{"compound": "tetragonal ordered CdS0.5Se0.5", "space_group": "P4/mmm, No. 123", "method": "revPBE", "V/N [Å³ per atom]": 22.7}
{"compound": "wurtzite GaSb", "space_group": "P63mc", "method": "PBE+D3(BJ)", "V/N [Å³ per atom]": 28.8}